Calculations on a sheet of Sc2Sb2SeS2Te3 with PBEsol yield an energy of mixing from Sc2Sb2Se3Te3 and Sc2Sb2S3Te3 as such sheets of -6.825 meV/atom.